DFT results

Compound & Space group & System & Theory & Density of electronic states g(E) within roughly 0.4 eV on either side of the Fermi level [states/eV per atom] \\
\hline
LaPd2In & P63/mmc & - & GGA-PBEsol & 0.531 \\
fcc La & Fm-3m & Cd substituting for La, 1 in 27 & WC & 1.641 \\
FeB-type TiSi & Pnma & Bi substituting for Si, 25% Bi & GGA-PBE & 0.533 \\
Ti5Ge3 & P63/mcm & - & r²SCAN & 0.661 \\